a regular Ge-O bond near the interface of HfO2 on Ge(001) (0.0 Å into the Ge from interface 1, the upper (001) face of Ge against HfO2, total charge 0, reaction: Ge-O + H2 → Ge-H + H-O) was studied in HISS (remark: one path at one site in one model; the bonds that change differ from those named; an end point may not be fully relaxed; not checked against measurements), where its ETS − E(site⁰) − E(H2, gas) equals 2.01 eV.